Calculated properties

Formula & Symmetry & System & Theory & Remark & Result \\
\hline
kesterite copper zinc germanium sulfide & I-4 & (100)-plane biaxial strain: +3%, cell clamped out of plane & hybrid DFT (HSE06) & - & mean distance to the nearest neighbour 2.312 Å; shortest distance from S to its first shell of neighbours 2.268 Å; longest distance from S to its first shell of neighbours 2.396 Å \\
SiSSe & Ima2 & (010)-plane biaxial strain: +2%, cell clamped out of plane & HSE06+D3 & - & mean distance to the nearest neighbour 2.186 Å; shortest distance from Se to its first shell of neighbours 2.276 Å; longest distance from Se to its first shell of neighbours 2.276 Å \\
NiCrBaAs₂ & I-4m2 & (100)-plane biaxial strain: +3.6%, cell clamped out of plane & DFT (r2SCAN) & doubtful & mean distance to the nearest neighbour 2.660 Å; shortest distance from As to its first shell of neighbours 2.442 Å; longest distance from As to its first shell of neighbours 2.483 Å \\
Ti2InC & P63/mmc & +3.6% biaxial strain in the (10-10) plane, other dimensions held & DFT (r2SCAN) & - & mean distance to the nearest neighbour 2.376 Å; shortest distance from In to its first shell of neighbours 3.132 Å; longest distance from In to its first shell of neighbours 3.244 Å \\
Ba2MgInZn2Ga4 & C222 & -1.5% biaxial strain in the (001) plane, other dimensions held & DFT (r2SCAN) & - & mean distance to the nearest neighbour 2.802 Å; shortest distance from Ba to its first shell of neighbours 3.423 Å; longest distance from Ba to its first shell of neighbours 3.598 Å \\
Pt2B & P63/mmc & +1.12% shear strain between [0001] and [11-20] & DFT (r2SCAN) & - & mean distance to the nearest neighbour 2.174 Å; shortest distance from Pt to its first shell of neighbours 2.174 Å; longest distance from Pt to its first shell of neighbours 2.193 Å \\
Y3Si2 & P4/mbm & on the lattice of Sc3Si2 & DFT (r2SCAN) & - & mean distance to the nearest neighbour 2.622 Å; mean distance from the Y site to its first shell of neighbours 2.855 Å \\
HgCdSTe & R3m & (10-10)-plane biaxial strain: -3.6%, cell clamped out of plane & DFT (r2SCAN) & - & mean distance to the nearest neighbour 2.590 Å; shortest distance from Hg to its first shell of neighbours 2.568 Å; longest distance from Hg to its first shell of neighbours 2.787 Å \\